rutile SnO2 (space group P42/mnm), under +3% of biaxial strain in the (001) plane by HSE06@PBE -> calculated widest band gap in the vicinity of the Fermi level 2.212 eV, calculated energy gap between occupied and unoccupied states 2.212 eV; vs measured: SnO2 (P42/mnm): band gap = 3.6 eV (n-type)
Ti₂CN (space group #166), (112̄0)-oriented surface, 7.6 Å slab by WC -> density of states within about 0.2 eV of the Fermi energy 0.347 states/eV per atom
AlCu (space group #166) by PBE -> cell length a 2.783 Å, unit cell dimension c 12.34 Å
2H-AlP, (112̄0)-oriented surface, 3.9 Å slab by PBE0@PBE -> electron affinity (EA) 3.15 eV
ScInSi₂O₇ (space group #5), silicon-site antimony (SbSi), 1 in every 6 substituted by PBE -> calculated widest band gap in the vicinity of the Fermi level 1.973 eV, calculated energy gap between occupied and unoccupied states 0.087 eV
Ni2GeSi (space group P21) by PET-OMat-S (machine-learned potential) -> bulk modulus K 145 GPa
diamond cubic Sn, boron substitutional (BSn), 1 in every 32 substituted by LAK (remark: doubtful: it includes the strain energy of another functional's geometry) -> ΔE_sub 1.91 eV
GeSi3 (space group P3m1), Ga substituting for Si (site 9 of 9), 2.78% Ga by PBEsol -> calculated energy gap between occupied and unoccupied states 0.000 eV